DFT results

Gold in an interstitial position (Au_i) in ordered Hf0.5Zr0.5O2 [No. 65] was studied in r2SCAN, where its nearest-neighbour Au–O distance, charge state +5 equals 1.98 Å and its nearest-neighbour Au–O distance, charge state -1 equals 2.37 Å.
Gold substituting for niobium (AuNb) in ferroelectric lithium niobate [No. 161] was studied in r2SCAN (remark: this charge state isn't settled), where its nearest-neighbour Au–O distance, charge state +4 equals 1.96 Å, its off-center displacement of Au (charge state +4) equals 0.46 Å, its nearest-neighbour Au–O distance, charge state +3 equals 1.98 Å, its off-center displacement of Au (charge state +3) equals 0.21 Å, its nearest-neighbour Au–O distance, charge state +2 equals 1.97 Å and its off-center displacement of Au (charge state +2) equals 0.19 Å.
Within r2SCAN, interstitial Au in cubic Sc2O3 [Ia-3] (remark: this charge state isn't settled) is found to have a nearest-neighbour Au–O distance, charge state +3 of 2.02 Å.
Within r2SCAN, interstitial Au in cubic La2O3 [Ia-3] (remark: this charge state isn't settled) is found to have a nearest-neighbour Au–O distance, charge state +5 of 2.06 Å, a nearest-neighbour Au–O distance, charge state +4 of 2.06 Å, a nearest-neighbour Au–O distance, charge state -2 of 2.54 Å and a nearest-neighbour Au–O distance, charge state -3 of 2.55 Å.
Within DD-RSH-CAM, interstitial Au in tetragonal PbTiO3 [P4mm] (remark: this charge state isn't settled) is found to have a nearest-neighbour Au–O distance, charge state +3 of 1.96 Å and a nearest-neighbour Au–O distance, charge state +1 of 2.09 Å.